Within HISS, an O vacancy near the o-HfO2(100)/a-SiO2 interface (0.3 Å from interface 1, on the orthorhombic HfO2 side) (remark: one site in one model; the same calculation in HSE06 missed its lab check) is found to have a CTL (0/-1) relative to the o-HfO2 VBM of 5.74 eV and a CTL (-1/-2) relative to the o-HfO2 VBM of 5.87 eV.